| compound | space group | case | method | result | experiment |
|---|---|---|---|---|---|
| ordered Sr0.5Ca0.5Br2 | R-3m | (11-20) facet, 7.8-Å-thick slab | RPBE | calculated VBM–CBM gap 3.55 eV | - |
| MgAu2TiGe2 | R3m | (11-20) surface, 8.6 Å film | PBEsol | mean nearest-neighbour (NN) spacing 2.619 angstrom; height difference between the highest and lowest nuclei in the film 6.772 angstrom; separation of the closest pair of atoms 2.565 angstrom | - |
| FeCoNi | Imm2 | (100) facet, 5.0-Å-thick slab | PBE | workfunction 4.28 eV | - |
| ordered Al2Hf0.5Zr0.5O5 | Amm2 | - | PBE | directional harmonic mean hole mass ⟨1/mh*⟩⁻¹ 1.127 mₑ | - |
| ZnInAlO4 | R3m | neutral vacancy on the Zn sublattice (V_Zn), 49-site supercell | PBE | cell spin magnetic moment 2 Bohr magnetons; highest spin magnetic moment among all atomic sites 0.271 Bohr magnetons | - |
| Sn3Ge3Si4 | Cm | - | GFN1-xTB (tight binding) | atomic volume 25.6 Å^3/atom | - |
| ordered InP0.25As0.5Sb0.25 | Pmm2 | - | LDA | formation enthalpy -0.17 eV/atom | - |
| AlN | Fm-3m | (110) surface, 11.5 Å film | PBE+D4 | electron affinity 3.36 eV | AlN (wurtzite, P63mc): electron affinity = 1.9 eV (298 K) |
| Zn2BVAs4 | I-4 | Ge substitutional on B (Ge_B), 1 out of 4 | SevenNet-0 (machine-learned potential) | substitution energy -0.55 eV | - |
| TiNbCo6 | P4/mmm | - | PET-OMat-S (machine-learned potential) | atomic volume 11.8 Å^3/atom | - |
| Bi3Sb5 | R3m | neutral vacancy on the Bi sublattice (V_Bi), 32-atom cell, Bi-rich growth conditions | PBE | ΔEf 1.58 eV | - |
| CuPt-ordered In2PAs | R3m | (11-20) surface, 8.4 Å film | r2SCAN | ionisation energy 5.30 eV | - |